DFT results

Crystal  Space group  Case  Functional  Result
Cd3S2Te  Fdd2  Bi substituting for Te, 1 in 4  r2SCAN  lattice constant a 8.664 Å; lattice parameter b 26.08 Å; length of lattice vector c 12.10 Å; ⟨dNN⟩ (dopant site, 4-fold coordination) 2.861 Å; relative change in volume per atom 0.545 %
Pd₄RhSc₅  P4/mmm  -  r2SCAN  lattice constant a 3.293 Å; length of lattice vector c 16.22 Å